Simulation summary

methylated amorphous SiO2 (a model of SiOCH), with 2.8 Si-CH3 and 1.4 OH per nm², carrying the product of O-H* + Ru(tmm)(CO)3 → O-Ru(CO)3(tmm·H)*, H2 adsorbed, surface cell area 1.45 nm², p = 10 Pa / transition-state theory on r²SCAN+rVV10 (remark: not checked against measurements; one patch of a glass that a learned potential made; the precursor's own reaction is doubtful; the slab may have a lower form) / log10 of the equilibrium fractional coverage of the molecular (non-dissociated) precursor state at 250 °C, ignoring its reactions -7.7